First-principles data

formula; system; theory; remark; reaction energy of the same dissociation from separated reactants to the lowest-energy product found (bonding may differ from the equation) [eV]
bare NiO(100); etch step SOCl2(g) → Cl (on 1 Ni) + SOCl (on 2 Ni and 1 O), with the surface's Ni-O parted (SOCl2 breaking its S-Cl bond), 1.38 nm² cell; RPBE//r2SCAN+rVV10; "not checked against measurements; no Hubbard U; other bonds change too"; -0.47